{"compound": "amorphous multicomponent oxide with In, Ga and Zn cations in a mole ratio of 3:2:1", "system": "24 Ga atoms, melt-quench model no. 4, without defects", "method": "r2SCAN", "remark": "not checked against measurements; a learned potential made the glass", "initial-state Ga 1s core-electron binding energy (CEBE) relative to the mean of all Ga atoms, averaged across the 14 with bonds to 4 O [eV]": -0.04, "initial-state Ga 1s core-electron binding energy (CEBE) relative to the mean of all Ga atoms, averaged across the 10 with bonds to 5 O [eV]": 0.05}